According to PBEsol, cubic VWCr2 in Fm-3m, no. 225 has a volume of 12.7 Å³ per atom.